Calculated properties

[r2SCAN+rVV10] β-Si3N4(0001) with 6.0 NH2 and 6.0 NH per nm², band of the N-H stretch of hydrogen-bonded NH bonded to Mo and Si (one mode per cell) at the reacting site after the step N-H* + Mo(NtBu)2(NMe2)2 → N-Mo(NtBu)2(NMe2)* + HNMe2, 1.5 nm² cell (remark: such values missed their lab check in r2SCAN+rVV10; the product may have lower forms; rough for a hydrogen-bonded group): 0→1 transition wavenumber (Morse oscillator estimate) = 3165 cm^-1
[r2SCAN+rVV10] hydroxylated α-Al2O3(0001) slab bearing 15.3 bridging OH per square nanometer of surface, band of the O-H stretch of hydrogen-bonded OH bonded to two Al (2 modes per cell) at the reacting site before the step O-H* + RuCp2 → O-Ru(C5H5)* + CpH, cell area 1.4 nm² (remark: such values missed their lab check in r2SCAN+rVV10; rough for a hydrogen-bonded group): 0→1 transition wavenumber (Morse oscillator estimate) = 3374 cm^-1
[r2SCAN+rVV10] Q³ α-cristobalite SiO2(101) surface (4.9 SiOH nm⁻²), band of the O-H stretch of weakly hydrogen-bonded OH bonded to Si (the 3rd highest in wavenumber of 3 such; one mode per cell) at the reacting site after the step Hf-O-H* + HfCl4 → Hf-O-HfCl3* + HCl (earlier: HfCl4 binds at O-H and loses Cl as HCl, then H2O replaces the grafted group's Cl with OH, releasing HCl (three times)), cell area 1.6 nm² (remark: such values missed their lab check in r2SCAN+rVV10; the product may have lower forms; rough for a hydrogen-bonded group): 0→1 transition wavenumber (Morse oscillator estimate) = 3433 cm^-1